[GAM] MgTaIrZn (F-43m, cubic), (110) facet, slab thickness = 13.3 Å (remark: doubtful: it includes the strain energy of another functional's geometry): surface energy γ = 2.11 J/m2
[DFT-r2SCAN] Zr2TiAl (Fm-3m, cubic), (110) facet, slab thickness = 4.8 Å: surface energy γ = 1.67 J/m2
[PBEsol+SOC] K2Pd3Te4 (Fmmm, orthorhombic), (110) facet, slab thickness = 11.4 Å: surface energy γ = 0.59 J/m2
[DFT-PBEsol] Zr2BiO2 (I4/mmm, tetragonal), (101) facet, slab thickness = 3.5 Å: surface energy γ = 1.22 J/m2
[r2SCAN+D3(BJ)] Mg3TiRh4 (R-3m, rhombohedral), (11-20) facet, slab thickness = 10.9 Å (remark: doubtful: it includes the strain energy of another functional's geometry): surface energy γ = 2.24 J/m2
[DFT-r2SCAN] Hf2MoIn (P4/mmm, tetragonal), (110) facet, slab thickness = 4.8 Å: surface energy γ = 1.88 J/m2
[DFT-PBEsol] BaSiF6 (Fm-3m, cubic), (110) facet, slab thickness = 12.1 Å: surface energy γ = 0.48 J/m2
[SevenNet-0 (machine-learned potential)] Y6AsN2S2 (C2/m, monoclinic), (110) facet, slab thickness = 5.3 Å: surface energy γ = 0.63 J/m2
[DFT-HSE06] MgHf2Ir3 (P4/mmm, tetragonal), (110) facet, slab thickness = 8.9 Å (remark: doubtful: it includes the strain energy of another functional's geometry): surface energy γ = 1.95 J/m2
[r2SCAN+SOC] SrMg4Ga2 (Cmmm, orthorhombic), (100) facet, slab thickness = 6.8 Å (remark: doubtful: it includes the strain energy of another functional's geometry): surface energy γ = 0.94 J/m2
[AM05] Ge3C (Imm2), (100) surface, 9.3 Å film (remark: doubtful: it includes the strain energy of another functional's geometry): surface energy γ = -0.03 J/m2
[DFT-r2SCAN] SrPdNiGa5 (Imm2, orthorhombic), (010) facet, slab thickness = 10.7 Å: surface energy γ = 1.13 J/m2
[r2SCAN+SOC] Hf4TaN4 (I4/m), (001) surface, 6.8 Å film: surface energy γ = 1.78 J/m2
[DFT-HSE06] Ba4CaAg (P4/mmm), (110) surface, 11.6 Å film (remark: doubtful: it includes the strain energy of another functional's geometry): surface energy γ = 0.31 J/m2
[PET-OMat-S (machine-learned potential)] VRu3 (Pm-3m, cubic), (111) facet, slab thickness = 10.8 Å: surface energy γ = 2.12 J/m2
[PET-OMat-S (machine-learned potential)] ZrTiGe (I4/mmm, tetragonal), (001) facet, slab thickness = 22.3 Å: surface energy γ = 1.41 J/m2